Calculated properties

1. Rb2MgB2O5 (#5): r²SCAN formation energy from the elements -2.5 eV per atom
2. GaAl3P4 (P63mc): HSE06 calculated E_gap 2.2 eV